First-principles data

| compound | space group | system | theory | remark | result |
|---|---|---|---|---|---|
| amorphous InGaZnO4 cooled from the melt at 3 K/ps | - | In atom (bonded to 6 O; 3.72 Å from the defect) at interstitial H (charge -1; as H on metal; nearest metals Zn at 1.8 Å, In at 1.9 Å, Zn at 2.5 Å, In at 3.4 Å and Zn at 3.5 Å) | r2SCAN | such values missed their lab check, which had only other elements; a learned potential made the glass; usually not the lowest form at this charge; includes a lasting rearrangement of the glass | quadrupole coupling C_Q of ¹¹⁵In -166 MHz; field-gradient asymmetry η 0.57 |
| amorphous indium-zinc oxide (1:5 In:Zn) | - | Zn atom (bonded to 4 O; 3.55 Å from the defect) at interstitial H (charge -1; as H on metal; nearest metals Zn at 1.7 Å, Zn at 1.7 Å, In at 2.7 Å, In at 3.0 Å and Zn at 3.0 Å) | r2SCAN | not checked against measurements; a learned potential made the glass; usually not the lowest form at this charge; without the cell's charged background, about 0.2 eV higher per unit of positive charge; with the core hole its sign may differ | initial-state Zn 1s binding-energy shift (relative to its element's mean in the defect-free film) 0.30 eV; initial-state Zn 1s binding-energy shift (relative to the same atom without the defect) 0.10 eV |
| amorphous In-Ga-Zn oxide (In:Ga:Zn = 1:3:2) | - | O atom (bonded to 1 In, 2 Ga and 1 Zn; 2.70 Å from the defect) at an O vacancy holding one H (charge -1; as H on metal; the missing O was bonded to 1 In and 3 Ga; nearest metals Ga at 1.8 Å, Ga at 2.2 Å, In at 2.2 Å, Ga at 2.4 Å and Ga at 3.0 Å) | r2SCAN | not checked against measurements; a learned potential made the glass; metals trap two of the electrons, and in HSE06 such forms are almost never as stable as charge +1; includes a lasting rearrangement of the glass; without the cell's charged background, about 0.2 eV higher per unit of positive charge; with the core hole its sign may differ | initial-state O 1s binding-energy shift (relative to its element's mean in the defect-free film) 0.40 eV; initial-state O 1s binding-energy shift (relative to the same atom without the defect) 0.05 eV |
| MoO(acac)* → MoO* + acac* on Mo(110) | - | acac: acetylacetonate | harmonic transition-state theory on r2SCAN+rVV10//rev-vdW-DF2 | the same calculation in rev-vdW-DF2 missed its lab check on barriers; the barrier may be far too high, as the path may not begin at the reactant's lowest pose | log10 of the forward rate constant in s⁻¹ (200 °C) 1.8; log10 of the forward rate constant in s⁻¹ (300 °C) 3.7; log10 of the forward rate constant in s⁻¹ (400 °C) 5.1; log10 of the backward rate constant in s⁻¹ (300 °C, per site at unit coverages) 8.4 |
| Σ3 (110) twist grain boundary in fcc Al | - | - | PBEsol + Landauer transport | the same calculation in r2SCAN missed its lab check | specific resistance 0.360 fΩ m²; mean electron reflection probability 34.3 %; Landauer conductance per area 0.9522 ×10¹⁵ S/m² |
| (101) surface of α-cristobalite SiO2 with Si-CH3 groups at a coverage of 4.9 nm⁻² | - | surface Si atom (bonded to 3 O, and to O of the adsorbate; 2.3 Å below the adsorbate-free surface's top heavy atom) beside reacted CO2 (turned into C2H3O2 (with CH3 from the slab, on Si)), adsorbate coverage of 0.61 per nm² | r2SCAN on r2SCAN+rVV10 geometries | other products may be lower | Bader charge of Si (ground state) 3.23 e; Bader charge of Si (with the core hole, counting its charge) 3.49 e |
| Si | Fd-3m, no. 227 | As substituting for Si at an extrinsic stacking fault (ESF) on (111), charge state 0, carrier included as in heavily doped material, relative to the bulk site | r2SCAN (VASP) | not checked against measurements | site energy (1.2 Å from the fault's middle, in cubic stacking) 0.007 eV; site energy (2.0 Å from the fault's middle, in hexagonal stacking) 0.000 eV; site energy (4.3 Å from the fault's middle, in hexagonal stacking) -0.004 eV; site energy (5.1 Å from the fault's middle, in cubic stacking) -0.011 eV; site energy (13.8 Å from the fault's middle, in cubic stacking) 0.001 eV |
| hydrogenated amorphous silicon carbide (SiC:H) with 42% H (modelled as Si40C44H60) | - | reaction Si-Si + NH3 → Si-NH2 + H-Si of one molecule with one Si-Si bond, at one 2.47 Å bond picked for a low transition state, with the attacked Si bonded to 3 C and 1 Si, and the leaving Si to 3 C and 1 Si at angles of 101°, 110° and 119° to the bond | r2SCAN+rVV10 | the glass is a bond-switching model | zero-point correction to the energy of the molecule beside the bond before it reacts (relative to the free gas and the empty glass) 0.15 eV; zero-point correction to the transition-state energy (relative to the free gas and the empty glass) 0.05 eV; zero-point correction to the reaction energy (from the free gas and the empty glass) 0.04 eV |
| 4H-SiC(0001), with one H on each top Si atom | - | Mo(CO)6 adsorbed, 0.98 nm² cell, gas at 10 Pa | transition-state theory on HSE06-D3(BJ)//r2SCAN+rVV10 | not checked against measurements; on the hexagonally stacked one of this polytype's two terraces | log10 of the equilibrium fractional coverage by the intact molecule, ignoring reactions (250 °C) -9.2 |
| Sn(NMe2)4 adsorbed on bare AlN(10-10) | - | molecularly adsorbed at 0.59 per nm² | HSE06-D3//r2SCAN+rVV10 | not checked against measurements; at best metastable, as a reacted form is lower in r2SCAN+rVV10 | adsorption energy (negative if bound) -5.64 eV |
| amorphous In-Ga-Zn oxide (In:Ga:Zn = 1:1:2) | - | Zn atom (bonded to 4 O; 2.85 Å from the defect) at interstitial H (charge +1; as a hydroxyl; nearest metals Zn at 2.5 Å, Zn at 2.6 Å, In at 2.8 Å, Zn at 2.8 Å and Zn at 2.9 Å) | r2SCAN | such values missed their lab check; a learned potential made the glass | quadrupole coupling C_Q of ⁶⁷Zn 27.6 MHz; field-gradient asymmetry η 0.77 |
| gas-phase silylation TS for WOCl4 + SiH4 → WO(SiH3)Cl3 + HCl | - | via the spin-singlet route | ωB97X-V | - | magnitude of the imaginary frequency 877 cm-1; W-H distance (additional bond between the two reactants) 2.00 Å; W-H Mayer bond order (additional bond between the two reactants) 0.20; total Hirshfeld charge on the first reactant's atoms -0.10 e |
| Cu | Fm-3m | He trapped at a vacancy, He next to 12 Cu | PBEsol on rescaled r2SCAN geometries | not checked against measurements | binding energy of interstitial He to the vacancy (positive if they attract, without zero-point energy) 2.63 eV; binding energy of interstitial He to the vacancy (positive if they attract, with zero-point energy from r2SCAN) 2.65 eV |
| gas-phase dissociation SiCl3(NHtBu)⁺ → SiCl3⁺ + NHtBu | - | - | ωB97M-V//ωB97X-D3(BJ) | not checked against measurements | dissociation energy at 0 K 3.43 eV |
| polar orthorhombic (Pca21) HfO2 | - | (011) film at +1% biaxial strain, uniform polarization reversal with oxygen crossing the cation planes, through Pbcm | PBEsol | not checked against measurements | switching barrier 170.6 meV per formula unit; spontaneous polarization (half the charge switched along c) 69.0 μC/cm² |
| aluminum vacancy at the lutetium-terminated (100) face of Al2Lu in the C15 structure | - | ideal surface with the energetically preferred termination | RPBE | the same calculation in r2SCAN missed its lab check on pure metals' adatoms; its lowest form is Lu vacancy plus Lu on Al's site; this ideal face wouldn't be stable in equilibrium | migration barrier (along the faster of two perpendicular surface axes) 1.26 eV; activation energy of diffusion, formation plus migration (along the faster of two perpendicular surface axes, stoichiometric crystal at 300 °C) 1.54 eV; migration barrier counted from the lowest metastable state on its path (along the faster of two perpendicular surface axes) 0.72 eV; migration barrier (along the slower of two perpendicular surface axes) 2.00 eV; activation energy of diffusion, formation plus migration (along the slower of two perpendicular surface axes, stoichiometric crystal at 300 °C) 2.28 eV; migration barrier counted from the lowest metastable state on its path (along the slower of two perpendicular surface axes) 1.46 eV |
| ruthenium (11-20) surface (hcp) with one sulfur adatom in each surface cell | - | surface cell area 80 Å² | PBEsol + Boltzmann transport | the same calculation in r2SCAN missed its lab check | diffuseness 1 - p of electron scattering (share of drift momentum lost, 0 if specular) 0.727; added resistivity times thickness per surface of a thick film (averaged over current directions) 5.62 μΩ cm nm; added resistivity times thickness per surface of a thick film (current along [0001]) 2.94 μΩ cm nm; added resistivity times thickness per surface of a thick film (current along [1-100]) 8.31 μΩ cm nm; diffuse-scattering cross-section per defect 8.8 Å²; rise in resistivity times thickness over the clean surface's, scaled to one defect per nm² 0.68 μΩ cm nm |
| amorphous Al2O3 surface at a coverage of 7.2 OH per nm² | - | surface O atom (bonded to H and Al, and to W of the adsorbate; level with the adsorbate-free surface's top heavy atom) beside intact adsorbed WOCl4, adsorbate coverage of 0.90 per nm² | r2SCAN+rVV10 | one small patch, and a learned potential made the glass; the surface is metastable, as it has a lower form; a bond of the surface opens | bond length O-H 0.97 Å; bond length O-Al 1.81 Å; bond length O-W (to the adsorbate) 2.22 Å |
| pristine cobalt (0001) substrate | - | surface Co atom (bonded to 9 Co, and to Mo of the adsorbate; 0.2 Å below the adsorbate-free surface's top heavy atom) beside the adsorbed product of the step MoCl4* → MoCl3* + Cl* (earlier: MoCl5 dissociates at its bond to Cl), adsorbate coverage of 1.19 per nm² | r2SCAN ΔSCF on r2SCAN+rVV10 geometries | its lab check passed, but had no case like this; the product may have lower forms; about the mean of a spin-split line | core-level Co 2p3/2 binding-energy shift (relative to the substrate's own line) 0.25 eV; initial-state part of the Co 2p3/2 shift (relative to the substrate's own line) 0.21 eV; final-state (screening) part of the Co 2p3/2 shift (relative to the substrate's own line) 0.04 eV |
| zinc-blende InP | F-43m | interstitial Si, charge +2, no free-carrier scattering | r2SCAN + T-matrix and Boltzmann transport | this method missed its lab check on dopants that give free carriers; the defect's scattering is probably a little low | lattice thermal conductivity at 300 K (1e17 defects/cm³) 64.0 W/(m K); lattice thermal conductivity at 300 K (1e18 defects/cm³) 62.0 W/(m K); lattice thermal conductivity at 300 K (1e19 defects/cm³) 50.0 W/(m K); lattice thermal conductivity at 300 K (1e20 defects/cm³) 26.2 W/(m K); lattice thermal conductivity at 300 K (1e21 defects/cm³) 13.1 W/(m K) |
| PH3 on an initially clean (111) surface of Cu2O | - | molecularly adsorbed at 0.81 per nm² | ωB97M-V//r2SCAN+rVV10 | not checked against measurements; distant slab atoms move, so it may depend on the cell's size; the surface is metastable, as it has a lower form | adsorption energy (negative if bound) -1.64 eV |
| CH2 on the Si-terminated (10-12) surface of TaSi2 | - | - | rev-vdW-DF2 | the surface itself rearranges | net Bader charge on the adsorbate -1.13 e; work function change on adsorption (one adsorbate per 1.53 nm²) -0.14 eV; highest harmonic wavenumber of the adsorbate 3003 cm-1 |
| Be–Os pair (neutral atoms, isolated) | - | energetically lowest electronic state obtained | scalar-relativistic r2SCAN | - | energy of the next electron configuration found above the lowest (1.6 Å apart) 0.73 eV; energy of the next electron configuration found above the lowest (1.8 Å apart) 0.26 eV |
| Cu2Al3 | P-3m1 | Cu vacancy | RPBE + dilute-defect thermodynamics | the same calculation in r2SCAN missed its lab check on diffusion in compounds | effective (Arrhenius) formation energy at 300 °C (stoichiometric crystal) 0.17 eV; effective (Arrhenius) formation energy at 300 °C (0.2 at.% excess Al) 0.16 eV; effective (Arrhenius) formation energy at 300 °C (0.2 at.% excess Cu) 0.18 eV |